BeGa2O4 (space group Pnma) by DFT-r2SCAN -> modulus of rigidity 62 GPa, modulus of elasticity 158 GPa
SrCa3Al3Si5 (space group P-6m2) by DFT-r2SCAN -> modulus of rigidity 40 GPa, modulus of elasticity 98 GPa